First-principles data

Calculations on Cr<sub>4</sub>O<sub>2</sub>SeS (Pm) with r2SCAN yield an electrons per atom (filled shells, S 3p) of 4.9 and a band centre from the valence band top (filled shells, S 3p) of -4.40 eV.
With r²SCAN+rVV10, we obtain for NpCa<sub>2</sub>Rb<sub>3</sub>Se<sub>6</sub> (C2/m) a density of 4.72 g/cm³.
Calculations on ScCo2P2 (I4/mmm) with r2SCAN yield a mean Bader charge (Sc) of 1.63 e, a mean Bader charge (Co) of -0.05 e and a mean Bader charge (P) of -0.77 e.
With r²SCAN+U, we obtain for FeCaBaF<sub>7</sub> (P2<sub>1</sub>/c) an energy of formation of -3.60 eV/atom.